DFT results

According to rSCAN, orthorhombic TaWMo (space group Cmmm) (remark: doubtful: it includes the strain energy of another functional's geometry) has a mixing energy relative to W₂Mo and Ta₂Mo in the Fmmm structure of -81.21 meV/atom.